Calculated properties

Formula & Space group & Case & Functional & Remark & Result \\
\hline
MoRu2Zn & Fm-3m, no. 225 & external pressure of 10 GPa & r²SCAN-L & - & density of states N(E) averaged over approximately EF ± 0.2 eV 0.231 states/eV per atom; avg. Fermi velocity vF 4.767 10⁵ m/s \\
Zr3AgZn2 & P4/mmm, no. 123 & - & r2SCAN meta-GGA & doubtful: it relaxed to a cell whose proportions differ from the given one's by over 8% & density of states N(E) averaged over approximately EF ± 0.2 eV 0.565 states/eV per atom; direction-averaged ωp 3.279 eV; Drude ħω_p (ab-plane component) 3.415 eV; intraband plasma energy for polarisation parallel to the c axis 2.990 eV; direction-averaged ρλ 19.15 10⁻¹⁶ Ω m²; in-plane ρ0 × λ (⊥ c) 17.10 10⁻¹⁶ Ω m² \\